Calculated properties

According to rev-vdW-DF2//r²SCAN+rVV10, a neutral S atom on Si's site in clean Si(001) 2×1 surface, four-dimer cell (lateral cell area of 1.18 nm²) (remark: r2SCAN+rVV10 missed its lab check; the dopant has lost some of that site's bonds) has an energy of the atom in the sixth layer relative to the ninth layer of -0.16 eV.